DFT results

Calculations on tetragonal SrIrGa6 (space group P4/mmm) with PBEsol + spin-orbit coupling yield a Drude plasma energy of 5.0 eV, an rms Fermi velocity of 0.73 ×10⁶ m/s, a density of states at the Fermi level for both spins of 0.34 per eV per atom, a λep of 0.52, a λtr of 0.52 and a phonon energy at which the cumulative transport electron-phonon coupling reaches half its total of 12 meV.
Calculations on trigonal LiYCu2P2 (space group P-3m1) with DFT-r2SCAN yield a plasma energy ħω_p along a of 1.8 eV and a Drude plasma energy ħω_p in the c direction of 1.9 eV.
With PBEsol + spin-orbit coupling, we obtain for tetragonal ZrPd2Pt5 (space group I4/mmm) a plasma energy ħω_p along a of 3.6 eV and a Drude plasma energy ħω_p in the c direction of 1.8 eV.
With DFT-r2SCAN, we obtain for tetragonal Ir2ZrIn (space group I4/mmm) a Drude plasma energy of 5.2 eV, an rms Fermi velocity of 0.87 ×10⁶ m/s, a ħω_ln of 13 meV, an Allen–Dynes root-mean-square phonon frequency ω2 of 16 meV, a product λ⟨ω²⟩ of electron-phonon coupling strength and mean-square phonon energy of 47 meV² and a phonon energy at which the cumulative electron-phonon coupling λ(ω) reaches half its total of 13 meV.
Calculations on MgNi3B2 (space group P6422) with DFT-r2SCAN yield a Drude plasma energy of 1.7 eV, an rms Fermi velocity of 0.26 ×10⁶ m/s, a density of states at the Fermi level for both spins of 0.17 per eV per atom, a λep of 0.10, a λtr of 0.10 and a phonon energy at which the cumulative transport electron-phonon coupling reaches half its total of 26 meV.
Calculations on Sc2Ni2Sn (space group P4/mbm) with DFT-r2SCAN yield a Drude plasma energy of 4.4 eV, an rms Fermi velocity of 0.41 ×10⁶ m/s, a density of states at the Fermi level for both spins of 0.72 per eV per atom, a λep of 0.44, a λtr of 0.47 and a phonon energy at which the cumulative transport electron-phonon coupling reaches half its total of 16 meV.
With DFT-r2SCAN, we obtain for hexagonal Ba4RhAuZn2 (space group P-6m2) a plasma energy ħω_p along a of 2.1 eV and a Drude plasma energy ħω_p in the c direction of 2.1 eV.
Calculations on Sr4GaSi3 (space group Pmm2) with DFT-r2SCAN yield a plasma energy ħω_p along a of 2.6 eV, an ωp (E ∥ b) of 2.8 eV and a Drude plasma energy ħω_p in the c direction of 0.34 eV.
With DFT-r2SCAN, we obtain for hexagonal ThNi2H2 (space group P6/mmm) a plasma energy ħω_p along a of 4.7 eV and a Drude plasma energy ħω_p in the c direction of 6.3 eV.
Calculations on tetragonal Pd5Cu4 (space group I4/mmm) with DFT-r2SCAN yield a Drude plasma energy of 5.7 eV, an rms Fermi velocity of 0.52 ×10⁶ m/s, a density of states at the Fermi level for both spins of 0.62 per eV per atom, a λep of 0.14, a λtr of 0.16 and a phonon energy at which the cumulative transport electron-phonon coupling reaches half its total of 15 meV.
With PBEsol + spin-orbit coupling, we obtain for half-Heusler ZrRuSb a Drude plasma energy of 4.0 eV, an rms Fermi velocity of 0.30 ×10⁶ m/s, a ħω_ln of 15 meV, an Allen–Dynes root-mean-square phonon frequency ω2 of 17 meV, a product λ⟨ω²⟩ of electron-phonon coupling strength and mean-square phonon energy of 240 meV² and a phonon energy at which the cumulative electron-phonon coupling λ(ω) reaches half its total of 18 meV.
Calculations on orthorhombic YZn3 (space group Pnma) with DFT-r2SCAN yield a plasma energy ħω_p along a of 3.8 eV, an ωp (E ∥ b) of 4.2 eV and a Drude plasma energy ħω_p in the c direction of 3.2 eV.
Calculations on Ti3Se2 (space group I4/mmm) with DFT-r2SCAN yield a plasma energy ħω_p along a of 3.5 eV and a Drude plasma energy ħω_p in the c direction of 0.52 eV.
Calculations on trigonal Ni2In3 (space group P-3m1) with DFT-r2SCAN yield a Drude plasma energy of 5.2 eV, an rms Fermi velocity of 0.76 ×10⁶ m/s, a ħω_ln of 15 meV, an Allen–Dynes root-mean-square phonon frequency ω2 of 17 meV, a product λ⟨ω²⟩ of electron-phonon coupling strength and mean-square phonon energy of 44 meV² and a phonon energy at which the cumulative electron-phonon coupling λ(ω) reaches half its total of 16 meV.
With DFT-PBEsol, we obtain for orthorhombic Rh3Si4 (space group Pnma) a Drude plasma energy of 3.2 eV, an rms Fermi velocity of 0.66 ×10⁶ m/s, a ħω_ln of 19 meV, an Allen–Dynes root-mean-square phonon frequency ω2 of 26 meV, a product λ⟨ω²⟩ of electron-phonon coupling strength and mean-square phonon energy of 160 meV² and a phonon energy at which the cumulative electron-phonon coupling λ(ω) reaches half its total of 16 meV.
With DFT-r2SCAN, we obtain for CaPt5 (space group P6/mmm) a plasma energy ħω_p along a of 4.7 eV and a Drude plasma energy ħω_p in the c direction of 5.8 eV.